First-principles data

When the band of the symmetric Si-Cl stretch of Cl bonded to Si (one mode per cell) at the reacting site after the step O-H* + Si2Cl6 → O-Si(SiCl3)Cl2* + HCl (SiCl3 = trichlorosilyl) on amorphous SiO2 with a surface OH density of 4.1 nm⁻² (simulation cell of 1.5 nm²) is calculated with rev-vdW-DF2 (remark: one small patch, and a learned potential made the glass; the product may have lower forms), the mean bond length ⟨r⟩ of the stretching bonds is 2.054 Å.
We ran DFT-r2SCAN on an In atom (bonded to 4 O and 1 H; to 4 O without the defect; 1.93 Å from the defect) at an O vacancy holding one H (charge +1; as H on metal; the missing O was bonded to 2 In and 1 Zn; nearest metals In at 1.9 Å, In at 2.0 Å, In at 3.2 Å, Zn at 3.4 Å and In at 3.4 Å) in low-density a-InGaZnO4 (ρ = 5.53 g/cm³) (remark: not checked against measurements; a learned potential made the glass; includes a lasting rearrangement of the glass; without the cell's charged background, about 0.2 eV higher per unit of positive charge; with the core hole its sign may differ) and found that its In 1s binding energy shift in the initial-state approximation, relative to the In mean in the pristine film is 0.76 eV and its initial-state In 1s core-level binding energy shift relative to the same atom in the defect-free structure is 0.05 eV.
When P_O in m-HfO2 (charge 0, spin 1/2, on the O site with 3 Hf at a mean 2.08 Å, about C1 symmetry, nucleus: O with 4 Hf at 2.14 to 2.31 Å, 2.98 Å from the atom with the most spin) is calculated with DD-PBE0 on HSE06 geometries (remark: this charge is never the stable one), the isotropic ¹⁷O hyperfine constant A_iso is -13.9 MHz, the ¹⁷O dipolar hyperfine coupling T (A∥ = a_iso + 2T) is -3.42 MHz, the CQ(¹⁷O) is -0.97 MHz and the Voronoi spin population of the atom is 0.026 electrons.
When a single Au adatom on Ru(0001) is calculated with DFT-PBEsol (remark: the same calculation in r2SCAN+rVV10 missed its lab check on metal adatoms), the atomic adsorption energy with respect to the isolated atom (negative means binding) is -3.680 eV.
We ran r2SCAN+rVV10 on a free-standing (111) film of 4 cation layers cut from monoclinic (P21/c) ZrO2 (bare) (remark: not checked against measurements) and found that its surface stress along the 7.33 Å cell edge (tensile positive) is 4.50 N/m, its in-plane surface stress normal to the 7.33 Å lattice vector (positive = tensile) is 2.00 N/m and its unsigned shear surface stress along the cell's 7.33 Å side is 1.31 N/m.
We ran RPBE on S substituting for Si at the coincidence interface of B20 CoSi(001) with Ta-terminated WC-type TaN(0001) (A = 1.54 nm² per solute, coincidence lattice of 8:21 surface meshes, azimuthal rotation 0°, TaN strained by -0.5% and -1.5%) (remark: the same calculation in r2SCAN missed its lab check; an idealized interface, with no sites tried inside the TaN; the interface was relaxed in a higher electronic state; the host has moments that may be an artifact; the conductor would break within itself first) and found that its change in Griffith work of interfacial separation per solute atom (Rice-Wang, negative if embrittling), solute on the TaN fracture surface is -2.06 eV.
We ran detailed balance with unit sticking on rev-vdW-DF2 on SiH3OH adsorbed on Mo(110) (remark: this method missed its lab check on binding energies; some starts fell apart, so it may be short-lived) and found that its log10 of the thermal desorption rate constant k_des in s⁻¹ at 200 °C is -10.4, its log10 of the thermal desorption rate constant k_des in s⁻¹ at 300 °C is -5.6 and its log10 of the thermal desorption rate constant k_des in s⁻¹ at 400 °C is -2.3.
When the reaction CHCHCHCHCH* + O* → CHCHCHCHC* + OH* on Rh(111) is calculated with optB88-vdW//rev-vdW-DF2 (remark: not checked against measurements), the reaction energy at infinite separation of the adsorbed species is 0.05 eV.
When Fe_i in diamond cubic Si (charge 0, spin 1, about Td symmetry, nucleus: Si with 4 Si at 2.35 to 2.36 Å, 4.52 Å from the atom with the most spin, mean of 12 alike) is calculated with r2SCAN on HSE06 geometries, the Voronoi spin population of the atom is 0.003 electrons.